We ran rVV10 on monoclinic Se6Sn2Zr (space group C2/m, #12) (on the lattice of ZrSn2S6) and found that its electronic density of states near the Fermi level (within about 0.2 eV) is 0.198 states/eV per atom.
When Zr2CO (space group R3m) is calculated with PET-OMAD-S (machine-learned potential), the B0 is 188 GPa.
When monoclinic CdHgS4Zn2 (space group Cm, #8) (at 2 GPa) is calculated with DFT (r2SCAN) (remark: without LO-TO splitting), the highest phonon wavenumber at q = 0 (without LO–TO splitting) is 330 1/cm.
We ran r2SCAN+SOC on rhombohedral PbSe2Te3Zn4 (space group R3m, #160) and found that its effective mass of electrons is 0.79 m0.